Simulation summary

- a-Ga<sub>2</sub>O<sub>3</sub>, Ga atom (bonded to 5 O; 3.90 Å from the defect) at an O vacancy holding one H (charge -1; as H on metal; the missing O was bonded to 3 Ga; nearest metals Ga at 1.6 Å, Ga at 1.9 Å, Ga at 2.1 Å, Ga at 3.2 Å and Ga at 3.4 Å): DFT-r2SCAN (remark: such values missed their lab check; a learned potential made the glass; metals trap two of the electrons) gallium-71 quadrupolar coupling C_Q 14.0 MHz, quadrupolar asymmetry 0.39
- amorphous 2:1:3 indium-gallium-zinc oxide, Zn atom (bonded to 5 O; 2.81 Å from the defect) at interstitial H (charge +1; as a hydroxyl; nearest metals In at 2.7 Å, In at 2.8 Å, Zn at 2.8 Å, Zn at 2.8 Å and Ga at 3.1 Å): DFT-r2SCAN (remark: not checked against measurements; a learned potential made the glass; includes a lasting rearrangement of the glass; without the cell's charged background, about 0.2 eV higher per unit of positive charge; with the core hole its sign may differ) initial-state Zn 1s binding energy relative to the average for zinc in the defect-free film -0.06 eV, initial-state zinc 1s core-electron binding energy minus that of the same atom without the defect -0.01 eV
- Sc<sub>2</sub>O<sub>3</sub> (amorphous), one N2 molecule, solute at rest in its lowest-energy site in one amorphous cell, centred 1.81 Å from the nearest atom of the solute-free host, minimum solute–host separation r(N–Sc) = 2.25 Å: r2SCAN+rVV10 (remark: a learned potential made the glass; bonds of the glass change; for the intact gas, which may also react with the glass) net molecular charge (Bader) -0.21 e, intramolecular bond length 1.115 angstrom, maximum host-atom displacement 0.74 angstrom, glass deformation energy E<sub>def</sub> 0.74 eV
- a 3-atom Zn cluster on Si(100)-(2×1), with one H on each dimer atom, lowest flat-lying form: r2SCAN+rVV10 d<sub>min</sub>(Zn-Zn) in the cluster 2.59 angstrom, d<sub>min</sub>(H_surf) 2.67 angstrom, Bader charge transfer from the cluster to the support (positive when the cluster loses electrons) 0.35 e, μ<sub>spin</sub>(cluster), Hirshfeld 0.0 μ_B, cluster adhesion energy referenced to the unrelaxed gas-phase cluster in its supported shape (positive means bound) 1.22 eV